First-principles data

Q: What does r²SCAN give for Ir2ZnAl2 (P-3m1)?
A: The net spin moment is 0.0 μB per atom.

Q: What does r2SCAN+rVV10 give for RbLa4InTe4 (C2/m)?
A: The net spin moment is 0.0 μB per atom.

Task: estimate the r²SCAN result for Sc4Hf3N8 (I4/mmm).
Answer: net spin moment 0.0 μB per atom

Task: estimate the r2SCAN+U+rVV10 result for Co2TcO4(OH)3 (P21/m) (remark: the magnetic order is undecided).
Answer: net spin moment 0.5 μB per atom

Task: estimate the r²SCAN result for Zr5Ir3Au7 (Cm).
Answer: net spin moment 0.0 μB per atom

Task: estimate the r²SCAN result for Cs3Na2Ti8O18 (Cm).
Answer: net spin moment 0.0 μB per atom

Task: estimate the r2SCAN+rVV10 result for Sr2CdAs2 (Cmc21).
Answer: net spin moment 0.0 μB per atom

Q: What does r2SCANh give for K9Ti5ON9 (Ima2)?
A: The net spin moment is 0.0 μB per atom.

Q: What does r2SCAN+rVV10 give for AcB3O6 (R-3c)?
A: The net spin moment is 0.0 μB per atom.

Task: estimate the r²SCAN result for SrMg2N2 (C2/m).
Answer: net spin moment 0.0 μB per atom

Task: estimate the HSE result for Ba4AgCu3S4F4 (P-42m).
Answer: net spin moment 0.0 μB per atom

Q: What does r2SCAN+rVV10 give for Lu2ZnSe4 (P-3m1)?
A: The net spin moment is 0.0 μB per atom.

Task: estimate the r²SCAN result for Cs3C14 (C2/m).
Answer: net spin moment 0.0 μB per atom

Q: What does HSE give for In2GaTe3 (C2/m)?
A: The net spin moment is 0.0 μB per atom.

Task: estimate the r2SCAN+rVV10 result for K3Li2Ag4Sb3S12 (I-4).
Answer: net spin moment 0.0 μB per atom

Task: estimate the r2SCAN+rVV10 result for TlNdP2S7 (P21/c) (remark: 4f moments left out).
Answer: net spin moment 0.0 μB per atom

Q: What does r²SCAN give for Ti2InC (R-3m)?
A: The net spin moment is 0.0 μB per atom.

Task: estimate the r²SCAN result for CaMnSiO5 (C2/c).
Answer: net spin moment 0.0 μB per atom

Q: What does r²SCAN give for Fe4Pt5B (P1)?
A: The net spin moment is 1.3 μB per atom.

Task: estimate the r²SCAN result for YMo3O6 (P-1).
Answer: net spin moment 0.0 μB per atom

Task: estimate the vdW-DF3-opt2 result for ZnMoS4 (I-4).
Answer: net spin moment 0.0 μB per atom

Task: estimate the r²SCAN result for titanium dioxide (Cmcm).
Answer: net spin moment 0.0 μB per atom

Q: What does r2SCAN+U give for Ba4Mn3Th(PO4)8 (C2/m) (remark: the magnetic order is undecided)?
A: The net spin moment is 0.1 μB per atom.

Q: What does r2SCAN+rVV10 give for Bi3Se3S (P21/m)?
A: The net spin moment is 0.0 μB per atom.

Q: What does r²SCAN give for AgAlSnSe4 (I-4)?
A: The net spin moment is 0.0 μB per atom.

Q: What does optB88-vdW give for LiAgVO3(OH) (P21)?
A: The net spin moment is 0.0 μB per atom.

Task: estimate the r2SCANh result for PbGe51 (P1).
Answer: net spin moment 0.0 μB per atom

Task: estimate the r²SCAN result for NaSr3Be3(BO3)3F4 (R3m).
Answer: net spin moment 0.0 μB per atom

Task: estimate the r²SCAN result for Ir6CuBeGa4 (P4mm).
Answer: net spin moment 0.0 μB per atom

Q: What does r²SCAN give for iron diboride (P63/mmc)?
A: The net spin moment is 0.0 μB per atom.

Q: What does r2SCAN+rVV10 give for Zn3Be6SeS8 (Imm2)?
A: The net spin moment is 0.0 μB per atom.

Task: estimate the r²SCAN result for Ni3Te4 (P-3m1) (remark: the magnetic order is undecided).
Answer: net spin moment 0.0 μB per atom